Simulation summary

formula  functional  remark  energy required to break the bond at T = 0 K [eV]
gas-phase dissociation SiMe(OH)3 → Si(OH)3 + CH3  r2SCAN-D4//ωB97X-D3(BJ)  not checked against measurements  3.80